Simulation summary

LiTeF5 (space group I4) by r2SCAN -> atomic volume 15.7 Å^3/atom
AgHg2Te2I (space group Cmc21) by r²SCAN with spin-orbit coupling -> VBM spin splitting (r2SCAN) 4 meV, r2SCAN Rashba coefficient αR at the valence band maximum 0.28 eV Å, uniaxial share of the spin texture around the valence band maximum, calculated with r2SCAN 67 %, r2SCAN overall share of valence-band-edge spins along a single axis 59 %, conduction-band-edge spin splitting calculated with r²SCAN 3 meV